Computed values

EtSH adsorbed on α-cristobalite SiO2(101) with 4.9 single silanols per nm² (0.61 intact molecules per nm²) was studied in r2SCAN+rVV10 (remark: this method missed its lab check), where its binding energy to the surface (negative if bound) equals -0.62 eV.
Within RPBE-D3//r2SCAN+rVV10, SiMe3Cl adsorbed on hydroxylated monoclinic HfO2(001), with 7.6 bridging OH per nm² (0.95 intact molecules per nm²) (remark: not checked against measurements; at best metastable, as a reacted form is lower in r2SCAN+rVV10) is found to have a binding energy to the surface (negative if bound) of -0.57 eV.